Simulation summary

Calculations on Y5AgTe4 in No. 87 with r²SCAN+rVV10 yield a mean atoms-in-molecules (AIM) charge on Ag of -2.15 e, a mean atoms-in-molecules (AIM) charge on Y of 1.66 e and a mean atoms-in-molecules (AIM) charge on Te of -1.53 e.
Calculations on LaCu9Ag2 in No. 166 with r2SCAN meta-GGA yield an unscreened Drude ħω_p of 4.27 eV, a smallest principal Drude plasma energy ħω_p of 4.08 eV, a position of the lowest plasmon resonance of 7.96 eV, a −Re(ε)/Im(ε) at a wavelength of 633 nm of 0.68, a solar absorptance at zero transmittance of 32 % and a luminous transmittance of a 10 nm thick film of 31 %.